First-principles data

An Y_Nb⁰ center (6-fold site) in YScNb2O8 (P2) (supercell size: 24 atoms) was studied in HSE06 hybrid DFT, where its calculated maximum gap around the Fermi energy equals 2.790 eV, its calculated gap between the highest occupied and lowest unoccupied levels equals 0.598 eV, its M_tot per cell equals 2 μB and its highest spin magnetic moment among all atomic sites equals 0.382 μB. GeSb2S2Te2 (R3m) was studied in DFT-LDA, where its volume equals 26 Å^3/atom. The (100) facet of Ga3AsSb2 (I-4m2) (4.2 Å thick) was studied in DFT-LDA, where its CBM depth below vacuum equals 4.3 eV. The (010) facet of GeSiO4 (Cc) (4.4 Å thick) was studied in DFT (PBE), where its CBM depth below vacuum equals 4.1 eV. In3Al3Sb2PAs3 (P31m) was studied in DFT (PBE), where its formation energy per atom equals -0.3 eV per atom. B1 NaCl was studied in HSE06 hybrid DFT, where its calculated VBM–CBM gap equals 6.6 eV. Experiment gives it a band gap of 8.6 eV (NaCl structure). Within DFT-LDA, a neutral vanadium-on-W antisite (site 1 of 2) in W2MoVS8 (Pmm2) (supercell size: 24 atoms) (remark: doubtful) is found to have a density of electronic states g(E) within roughly 0.4 eV on either side of the Fermi level of 0.361 states/eV per atom. The (010) facet of Pt2S2SeTe (Cm) (7.5 Å thick) was studied in DFT (PBE), where its E_vac − E_F equals 5.1 eV.